DFT (PBEsol) run on Sm2NiSnO6 (P4/mmm) finished: total magnetic moment per atom = 1.06 Bohr magnetons per atom
r2SCAN+D3(BJ) run on rhombohedral VHfNbS6 (R3) finished: total magnetic moment per atom = 0.22 Bohr magnetons per atom
MS-B86bl run on hexagonal Y3Ni2MnAl3 (P-62m) finished: total magnetic moment per atom = 0.37 Bohr magnetons per atom
PBEsol+U+SOC run on cubic La6GdSe8 (Fm-3m) finished: total magnetic moment per atom = 0.49 Bohr magnetons per atom
DFT (PBEsol) run on monoclinic Mn3Co2Pt3Ni4 (P2/m) finished: total magnetic moment per atom = 1.27 Bohr magnetons per atom
vdW-DF-cx run on orthorhombic TiBrI2 (Ama2), +3% uniaxial strain along [010], other dimensions held (remark: doubtful: the k-mesh, or the interpolation on it, may be too coarse) finished: total magnetic moment per atom = 0.12 Bohr magnetons per atom
BEEF-vdW run on monoclinic Sc3CoRh2Pt6 (C2/m), -2.4% biaxial strain in the (001) plane finished: total magnetic moment per atom = 0.17 Bohr magnetons per atom
HSE06 hybrid DFT run on rhombohedral KIrF6 (R-3m) finished: total magnetic moment per atom = 0.25 Bohr magnetons per atom
DFT (PBEsol) run on trigonal Cr3NbHf2N6 (P3m1), at 2.5 GPa finished: total magnetic moment per atom = 0.59 Bohr magnetons per atom
DFT-LDA run on cubic Y3TiO (Pm-3m) finished: total magnetic moment per atom = 0.00 Bohr magnetons per atom
MVS run on tetragonal Co6SiSb (P4/mmm) finished: total magnetic moment per atom = 0.95 Bohr magnetons per atom
LAK run on Cs2IrCl2Br4 (I4/mmm) finished: total magnetic moment per atom = 0.11 Bohr magnetons per atom
rVV10 run on monoclinic CrSeBr (C2/m) finished: total magnetic moment per atom = 1.00 Bohr magnetons per atom
DFT (PBEsol) run on orthorhombic RuCoNi2 (Imm2), -1.5% uniaxial strain along [001] finished: total magnetic moment per atom = 0.75 Bohr magnetons per atom
DFT (PBEsol) run on monoclinic Nb2CrMn3Ni6 (C2/m), on the lattice of Nb2CrMn3Ru6 finished: total magnetic moment per atom = 1.18 Bohr magnetons per atom
DFT (PBEsol) run on trigonal MnCo4Pd (P3m1) (remark: doubtful) finished: total magnetic moment per atom = 0.89 Bohr magnetons per atom